Simulation summary

compound; system; theory; remark; harmonic frequency ω of the band's lowest-frequency mode [cm^-1]; highest harmonic frequency in the band [cm^-1]; harmonic infrared absorption frequency for surface-normal polarisation [cm^-1]; harmonic frequency for in-plane polarization [cm^-1]
hydroxylated (101) face of α-cristobalite SiO2 with 4.9 OH nm⁻² present as single silanols; "band of the Si-O stretch of OH bonded to Si (mixed with the bend of OH bonded to Si; motion of the slab's own bonds; the lower in wavenumber of 2 such; 2 modes per cell) at the reacting site after the step O-H* + HfCp2Me2 → O-Hf(C5H5)2Me* + CH4, supercell cross-section 1.6 nm²"; r²SCAN+rVV10; "such values missed their lab check in r2SCAN+rVV10; the product may have lower forms"; 888; 907; 890; 899